First-principles data

With RPBE ΔSCF on r²SCAN+rVV10 geometries, we obtain for a surface Ru atom (bonded to 6 Al and 4 Ru, and to Cl of the adsorbate; level with the adsorbate-free surface's top heavy atom; one of 2 alike) beside reacted ClF3 (split into Cl (on Al and Ru), F (on Al and Ru) and 2 × F (on Al)) on clean (110)-oriented RuAl surface (areal coverage of 1.00 per square nanometer) (remark: its lab check passed, but had no case like this; other products may be lower) a Ru 3d5/2 relative binding energy (substrate line set to zero) of -0.13 eV.